Simulation summary

We ran rev-vdW-DF2 on Ir(CH<sub>2</sub>CHCH<sub>2</sub>)<sub>3</sub>(a) → Ir(CH<sub>2</sub>CHCH<sub>2</sub>)<sub>2</sub>(a) + CH<sub>2</sub>CHCH<sub>2</sub>(a) on the iridium (100) surface and found that its Ir-C bond length in the transition state (breaking bond) is 3.42 Å, its magnitude of the imaginary vibrational wavenumber at the saddle point, slab kept rigid is 28 cm-1, its transition-state net Bader charge of the adsorbate is 0.32 e and its zero-point energy correction to the forward activation energy is -0.01 eV.